PbZnV<sub>4</sub>C<sub>2</sub> (space group P-6m2) by MACE-MPA-0 (machine-learned potential) -> formation energy per atom -0.26 eV/atom
MgZnGaAl3O8 (space group R3m), +1.6% biaxial strain in the (0001) plane, other dimensions held by PBE -> calculated band gap 3.71 eV